compound  symmetry  method  remark  result
gamma′-GaSe  R-3m  r2SCAN with spin–orbit coupling  -  intrinsic Seebeck coefficient at 600 K -357 uV/K
ordered Hg<sub>0.25</sub>Zn<sub>0.75</sub>O  Pmn2<sub>1</sub>  HSE06 with spin–orbit coupling  -  undoped thermopower at 600 K with ∇T along a -771 uV/K; undoped thermopower at 900 K with ∇T along a -534 uV/K; b-axis Seebeck coefficient α<sub>b</sub> (undoped, T = 600 K) -836 uV/K; b-axis Seebeck coefficient α<sub>b</sub> (undoped, T = 900 K) -553 uV/K; Seebeck coefficient S<sub>c</sub> of the undoped material at 600 K -891 uV/K; Seebeck coefficient S<sub>c</sub> of the undoped material at 900 K -585 uV/K
ordered In<sub>0.25</sub>Ga<sub>0.75</sub>N  P3m1  HSE06 with spin–orbit coupling  -  undoped thermopower at 900 K with ∇T along a -668 uV/K; Seebeck coefficient S<sub>c</sub> of the undoped material at 900 K -1067 uV/K
Ni3Ti-type ZrPt<sub>3</sub>  -  r2SCAN with spin–orbit coupling  The undoped crystal's own electrons and holes change the coefficient by 10 μV/K or more up to 10²⁰ per cm³ at 300 K, up to 10²¹ at 600 K and up to 10²¹ at 900 K, and the second set's often at heavier doping and lower temperature too. Those values, of which some even have their sign reversed, hang on the overlap, and on giving electrons and holes the same relaxation time  intrinsic Seebeck coefficient at 600 K -5 uV/K; intrinsic Seebeck coefficient at 900 K 2 uV/K
Sr<sub>5</sub>Bi<sub>2</sub>OS  P4/mmm  HSE06 with spin–orbit coupling  -  intrinsic Seebeck coefficient at 600 K 155 uV/K; intrinsic Seebeck coefficient at 900 K 89 uV/K
CaP<sub>2</sub>  P2<sub>1</sub>/c  HSE06 with spin–orbit coupling  -  intrinsic Seebeck coefficient at 900 K 14 uV/K
Ge<sub>3</sub>TeSe<sub>2</sub>  P3m1  HSE06 with spin–orbit coupling  -  undoped thermopower at 900 K with ∇T along a 15 uV/K
eta-Ta2N3  Pnma  HSE06 with spin–orbit coupling  -  undoped thermopower at 900 K with ∇T along a 9 uV/K
Ga<sub>5</sub>As<sub>3</sub>S<sub>3</sub>  Pmm2  r2SCAN with spin–orbit coupling  -  undoped thermopower at 600 K with ∇T along a 164 uV/K; b-axis Seebeck coefficient α<sub>b</sub> (undoped, T = 600 K) -1200 uV/K; Seebeck coefficient S<sub>c</sub> of the undoped material at 600 K -628 uV/K